Simulation summary

[HSE06 on r²SCAN geometries] amorphous indium-zinc oxide (2:1 In:Zn), O atom (bonded to 2 In and 2 Zn; to 1 In and 2 Zn without the defect; 2.92 Å from the defect) at two interstitial H from a split H2 (charge 0; as one H on metal and a hydroxyl; the metals nearest to either H are Zn at 1.6 Å, Zn at 2.4 Å, In at 2.5 Å, Zn at 2.6 Å and In at 2.7 Å) (remark: such values missed their lab check; a learned potential made the glass): NQCC C_Q for ¹⁷O = 0.94 MHz
[HSE06 on r²SCAN geometries] amorphous In-Ga-Zn oxide (In:Ga:Zn = 2:1:2), O atom (bonded to 2 In and 2 Ga at 1.91 to 2.38 Å), defect-free, quenched sample 7 (remark: such values missed their lab check; a learned potential made the glass): NQCC C_Q for ¹⁷O = 3.27 MHz
[HSE06 on r²SCAN geometries] amorphous InGaZnO4 cooled from the melt at 3 K/ps, O atom (of a hydroxyl; neighbours Zn at 1.90 Å (which has 4 O), Zn at 1.95 Å (4 O), Zn at 2.03 Å (5 O); H at 1.032 Å; 1.03 Å from the defect) at interstitial H (charge +1; as a hydroxyl; nearest metals Zn at 2.3 Å, Zn at 2.4 Å, Zn at 2.5 Å, Ga at 2.6 Å and In at 2.9 Å) (remark: such values missed their lab check; a learned potential made the glass; includes a lasting rearrangement of the glass; the sign means little, as η is near 1): NQCC C_Q for ¹⁷O = -3.01 MHz, electric field gradient asymmetry parameter = 0.90
[r2SCAN meta-GGA] amorphous InGaZnO_x (In/Ga/Zn molar ratio 1/4/1), O atom (bonded to 2 In, 1 Ga and 1 Zn; 3.31 Å from the defect) at an O vacancy (charge +2; the missing O was bonded to 2 Ga and 1 Zn; nearest metals Ga at 1.9 Å, Zn at 2.1 Å, Ga at 2.6 Å, Ga at 3.4 Å and Ga at 3.4 Å) (remark: such values missed their lab check; a learned potential made the glass; includes a lasting rearrangement of the glass): NQCC C_Q for ¹⁷O = 4.78 MHz, electric field gradient asymmetry parameter = 0.40
[r2SCAN meta-GGA] amorphous InGaZnO_x (In/Ga/Zn molar ratio 2/3/1), O atom (bonded to 2 In and 1 Ga; 2.82 Å from the defect) at an O vacancy (charge +2; the missing O was bonded to 1 In and 2 Ga; nearest metals Ga at 2.2 Å, In at 2.2 Å, Ga at 2.8 Å, Zn at 3.0 Å and In at 3.1 Å) (remark: such values missed their lab check; a learned potential made the glass): NQCC C_Q for ¹⁷O = 5.84 MHz, electric field gradient asymmetry parameter = 0.54
[HSE06 on r²SCAN geometries] amorphous InGaZnO_x (In/Ga/Zn molar ratio 3/1/1), O atom (bonded to 3 In and 1 Ga; 3.66 Å from the defect) (the higher in coupling of 2 such) at an O vacancy (charge +2; the missing O was bonded to 4 In; nearest metals In at 2.2 Å, In at 2.6 Å, In at 2.7 Å, In at 3.1 Å and In at 3.6 Å) (remark: such values missed their lab check; a learned potential made the glass): NQCC C_Q for ¹⁷O = 2.45 MHz
[LAK on r²SCAN geometries] a-In2O3, O atom (bonded to 3 In; 3.88 Å from the defect) at an O vacancy holding two H (charge +2; as one H on metal and a hydroxyl; the missing O was bonded to 4 In; nearest metals In at 2.0 Å, In at 2.3 Å, In at 2.4 Å, In at 2.9 Å and In at 4.0 Å) (remark: such values missed their lab check; a learned potential made the glass): NQCC C_Q for ¹⁷O = 5.04 MHz
[HSE06 on r²SCAN geometries] amorphous indium-gallium oxide (1:2 In:Ga), O atom (bonded to 1 In and 2 Ga; 3.34 Å from the defect) (the lower in coupling of 2 such) at an O vacancy (charge 0; the missing O was bonded to 3 In and 1 Ga; nearest metals In at 1.7 Å, Ga at 2.1 Å, In at 2.3 Å, In at 2.4 Å and Ga at 3.0 Å) (remark: such values missed their lab check; a learned potential made the glass; the sign means little, as η is near 1): NQCC C_Q for ¹⁷O = -3.29 MHz
[r2SCAN meta-GGA] amorphous In-Ga-Zn oxide (In:Ga:Zn = 1:1:4), O atom (bonded to 1 In and 3 Zn; 2.79 Å from the defect) at interstitial H (charge -1; as H on metal; nearest metals Zn at 1.7 Å, In at 2.0 Å, Zn at 2.8 Å, In at 3.3 Å and Zn at 3.4 Å) (remark: such values missed their lab check; a learned potential made the glass; usually not the lowest form at this charge; the sign means little, as η is near 1): NQCC C_Q for ¹⁷O = 1.85 MHz, electric field gradient asymmetry parameter = 0.99
[HSE06 on r²SCAN geometries] amorphous InGaZnO_x (In/Ga/Zn molar ratio 1/2/1), O atom (bonded to 2 Ga and 2 Zn at 1.83 to 2.36 Å), pristine, quenched model 7 (remark: such values missed their lab check; a learned potential made the glass; the sign means little, as η is near 1): NQCC C_Q for ¹⁷O = 3.77 MHz
[HSE06 on r²SCAN geometries] amorphous InGaZnO_x (In/Ga/Zn molar ratio 5/1/3), O atom (bonded to 1 Ga and 2 Zn at 1.82 to 2.10 Å), pristine, quenched model 5 (remark: such values missed their lab check; a learned potential made the glass): NQCC C_Q for ¹⁷O = 2.36 MHz
[r2SCAN meta-GGA] a-Ga2O3, O atom (bonded to 2 Ga; 3.21 Å from the defect) at interstitial H (charge +1; as a hydroxyl; nearest metals Ga at 2.4 Å, Ga at 2.7 Å, Ga at 3.1 Å, Ga at 3.3 Å and Ga at 3.3 Å) (remark: such values missed their lab check; a learned potential made the glass): NQCC C_Q for ¹⁷O = 5.66 MHz, electric field gradient asymmetry parameter = 0.80
[HSE06 on r²SCAN geometries] amorphous InGaZnO_x (In/Ga/Zn molar ratio 1/3/2), O atom (bonded to 2 Ga and 1 Zn; 3.71 Å from the defect) at an O vacancy (charge +2; the missing O was bonded to 3 Ga and 1 Zn; nearest metals Ga at 2.1 Å, Ga at 2.3 Å, Ga at 2.3 Å, Zn at 2.4 Å and Ga at 3.0 Å) (remark: such values missed their lab check; a learned potential made the glass): NQCC C_Q for ¹⁷O = 5.92 MHz
[LAK on r²SCAN geometries] amorphous gallium-zinc oxide (2:1 Ga:Zn), O atom (bonded to 2 Ga and 1 Zn; 3.32 Å from the defect) at interstitial H (charge -1; as H on metal; nearest metals Ga at 1.6 Å, Zn at 1.8 Å, Ga at 3.0 Å, Ga at 3.1 Å and Ga at 3.2 Å) (remark: such values missed their lab check; a learned potential made the glass; usually not the lowest form at this charge; includes a lasting rearrangement of the glass): NQCC C_Q for ¹⁷O = 4.34 MHz
[HSE06 on r²SCAN geometries] amorphous Ga-Zn oxide (Ga:Zn = 1:2), O atom (bonded to 1 Ga and 3 Zn at 1.94 to 2.06 Å), defect-free, quenched sample 3 (remark: such values missed their lab check; a learned potential made the glass): NQCC C_Q for ¹⁷O = -2.72 MHz
[r2SCAN meta-GGA] amorphous gallium-zinc oxide (1:1 Ga:Zn), O atom (bonded to 2 Ga and 1 Zn; 3.51 Å from the defect) at interstitial H (charge +1; as a hydroxyl; nearest metals Ga at 2.4 Å, Zn at 2.6 Å, Zn at 2.6 Å, Ga at 2.6 Å and Zn at 2.7 Å) (remark: such values missed their lab check; a learned potential made the glass): NQCC C_Q for ¹⁷O = 5.40 MHz, electric field gradient asymmetry parameter = 0.37